First-principles data

According to r²SCAN on r²SCAN+rVV10 geometries, a C atom (bonded to 3 H and C; one of 10 alike) of intact adsorbed bis(N,N'-diisopropylacetamidinato)magnesium on α-cristobalite SiO2(101) slab with single (Q3) silanols at a coverage of 4.9 nm⁻² (surface concentration Γ = 0.61 nm⁻²) (remark: at best metastable, as a reacted form is lower) has a Bader effective charge of carbon in the ground state of 0.02 e, an atoms-in-molecules (AIM) charge on C with the core vacancy present and its charge counted of -1.10 e, a Bader electrons gained by the adsorbate upon core-hole creation (overestimates the charge transfer) of 0.06 and a max–min spread in initial-state C 1s chemical shifts among like atoms of 0.77 eV.